Computed values

Cm$_{2}$SeCl$_{4}$ in C2/c | r2SCAN+rVV10 shifted to the HSE06 gap | zero-frequency electronic refractive index: 2.10 | ε$_{inf}$: 4.42 | index of refraction at 589 nm: 2.16 | double refraction at long wavelengths: 0.074 | birefringence value (Δn) at λ = 589 nm: 0.086 | Abbe number (ν$_{d}$): 26